Q: What does AM05 give for LaYAl2O6 in I-42m?
A: The theoretical smallest direct gap is 3.606 eV.

Q: What does PBEsol give for ordered SnS0.125Te0.875 in Pmmm?
A: The formation energy is -0.3 eV/atom.

Task: estimate the PBEsol result for ordered Cd0.25Hg0.25Zn0.5S in Cm (-1% biaxial strain in the (100) plane).
Answer: longest distance from Hg to its first shell of neighbours 2.514 Å and strain normal to the (100) plane 0.779 %

Task: estimate the PBE result for Ca2O6PbSn in I4/m (on the lattice of Ca2PbTiO6).
Answer: theoretical smallest direct gap 1.317 eV

Task: estimate the PBE+D3(BJ) result for Ga4SeS3 in P3m1 (-1.2% uniaxial strain along [1-100]).
Answer: volume 22 Å³/atom

Q: What does PBEsol give for N8Si5Zr in Pm?
A: The electron effective mass is 1.08 m_e.

Task: estimate the GLLB-SC result for A-type yttria in P-3m1 (at 10 GPa).
Answer: hole mass (harmonic mean over directions) 1.078 m_e

Q: What does PBEsol give for Mn8SiZr3 in P3m1 (+1.2% uniaxial strain along [0001])?
A: The lattice constant a is 4.758 Å, the lattice constant c is 8.025 Å, the density is 7.824 g/cm³, the mean distance to the nearest neighbour is 2.475 Å, the shortest distance from Zr to its first shell of neighbours is 2.750 Å and the longest distance from Zr to its first shell of neighbours is 3.038 Å.

Q: What does AM05 give for GePb in F-43m (remark: without LO-TO splitting)?
A: The highest zone-center phonon is 180 cm-1.

Task: estimate the PBE result for rhombohedral antimony in R-3m (-2.4% uniaxial strain along [0001]).
Answer: lattice constant a 4.389 Å, density 6.507 g/cm³, mean distance to the nearest neighbour 2.949 Å, shortest distance from Sb to its first shell of neighbours 2.949 Å, longest distance from Sb to its first shell of neighbours 2.949 Å and mean transverse strain 0.465 %
Experimentally, unstrained Sb (R-3m) has a density of 6.7 g/cm³ (cast). Experimentally, unstrained Sb (grey, rhombohedral, R-3m) has a = 4.308 Å.

Q: What does PBE give for Cd3Pr in R-3m (-1% biaxial strain in the (0001) plane) (remark: doubtful)?
A: The density of states within about 0.4 eV of the Fermi level is 1.351 states/eV per atom.

Task: estimate the PBEsol result for O5RuW in Amm2.
Answer: lattice constant a 3.733 Å, lattice constant b 3.909 Å, lattice constant c 12.29 Å, density 6.756 g/cm³ and mean distance to the nearest neighbour 1.882 Å

Task: estimate the vdW-DF-C09 result for B2FeNi in Amm2 (-2% uniaxial strain along [010]).
Answer: magnetic moment 0.2 μB/atom

Q: What does LDA give for Hg2Te3Zn in C2 (-0.5% uniaxial strain along [100])?
A: The electron effective mass is 0.23 m_e.

Q: What does PBE give for ordered ReSe1.5Te0.5 in P3m1?
A: The density of states within about 0.2 eV of the Fermi level is 0.780 states/eV per atom, the spin polarisation near the Fermi level is 19.96 % and the largest spin moment on one atom is 0.385 μB.

Q: What does revPBE give for CoTa2 in I4/mcm?
A: The theoretical band gap is 0.0 eV.
When it is measured, the band gap is 0 eV (C16, a metal, no gap).